formula & space group & theory & remark & energy relative to wurtzite [meV per atom] \\
\hline
GaN & P42/mnm & revPBE0 & doubtful: it includes the strain energy of another functional's geometry & 48.45 \\